First-principles data

At the PBE level, the (010) surface of ScInN2 (C2/m) (4.9 Å film) shows a surface energy of 2.14 J/m2.
According to vdW-DF-cx, the (100) surface of KMgSb (P4/nmm) (9.7 Å film) (remark: doubtful: it includes the strain energy of another functional's geometry) has a surface energy of 0.58 J/m2.
According to LDA, the (111) facet of cubic Pd-Pt compound PdPt3 (Pm-3m, cubic) (6.9 Å film) (remark: doubtful: it includes the strain energy of another functional's geometry) has a surface energy of 2.14 J/m2.
According to PBE+D3, the (11-20) facet of trigonal Ga3AlAs2Sb2 (P3m1, trigonal) (8.4 Å film) (remark: doubtful: it includes the strain energy of another functional's geometry) has a surface energy of 0.60 J/m2.
According to EAM (force field), the (111) facet of L12 PdAu3 (Pm-3m, cubic) (4.7 Å film) has a surface energy of 1.03 J/m2.
Experimentally, the (110) surface of ZnSe (F-43m) has a surface energy of 0.6 J/m² ((110) face, fracture energy, fracture experiments). According to PBE, the (110) facet of cubic ZnSe (6.0 Å film) has a surface energy of 0.43 J/m2.
Experiment gives CdO (Fm-3m) a mean surface energy of 0.5 J/m² (rough surface enthalpy from heat of dissolution of powder, heat of solution calorimetry). According to PBEsol, the (110) facet of zinc-blende CdO (10.8 Å film) has a surface energy of 0.81 J/m2.
According to r²SCAN, the (11-20) facet of rhombohedral Lu-Sc-Pt-Bi compound LuScPt2Bi2 (R3m, rhombohedral) (9.3 Å film) (remark: doubtful: it includes the strain energy of another functional's geometry) has a surface energy of 1.12 J/m2.
At the PBE level, the (010) facet of orthorhombic Ni-Cu-Al compound NiCuAl (Imm2, orthorhombic) (8.3 Å film) shows a surface energy of 1.81 J/m2.
At the PET-OMat-S (machine-learned potential) level, the (10-10) facet of L11 NiCu (5.7 Å film) shows a surface energy of 2.07 J/m2.
According to LDA, the (100) facet of tetragonal Ni2TlS2 (nickel thallium sulfide) (I4/mmm, tetragonal) (5.6 Å film) has a surface energy of 0.73 J/m2.
According to PET-OMAD-S (machine-learned potential), the (11-20) facet of trigonal ordered Cd0.5Zn0.5S (P3m1, trigonal) (3.9 Å film) has a surface energy of 0.33 J/m2.
At the PBE+D3(BJ) level, the (110) facet of sinoite (Si2N2O) (18.9 Å film) (remark: doubtful: it includes the strain energy of another functional's geometry) shows a surface energy of 2.04 J/m2.
At the PBE+D3(BJ) level, the (110) surface of L10 AuCu (P4/mmm) (12.1 Å film) (remark: doubtful: it includes the strain energy of another functional's geometry) shows a surface energy of 1.82 J/m2.
According to SevenNet-l3i5 (machine-learned potential), the (100) facet of tetragonal LaNiBN (P4/nmm, tetragonal) (7.4 Å film) has a surface energy of 1.25 J/m2.
At the PBEsol level, the (001) facet of rutile-type RhO2 (7.7 Å film) shows a surface energy of 2.32 J/m2.